Computed values

Hf2ZrTa3N6 (P-62m) was studied in PET-OMAD-S (machine-learned potential), where its bulk modulus B equals 274 GPa.
Within PBE, an isolated sheet of GaN is found to have a conduction band minimum below the vacuum level of 3.12 eV.